## gaseous InH2(NMe2), name: (dimethylamido)dihydridoindium
binary-encounter-Bethe (BEB) theory on G0W0 levels//ωB97X-D3(BJ) results
remark: not checked against measurements
⟨σ_ion v⟩ for Maxwellian electrons at kT_e = 2 eV: 5.5e-16 m³/s
⟨σ_ion v⟩ for Maxwellian electrons at kT_e = 3 eV: 3.7e-15 m³/s
⟨σ_ion v⟩ for Maxwellian electrons at kT_e = 5 eV: 2.1e-14 m³/s
⟨σ_ion v⟩ for Maxwellian electrons at kT_e = 10 eV: 1e-13 m³/s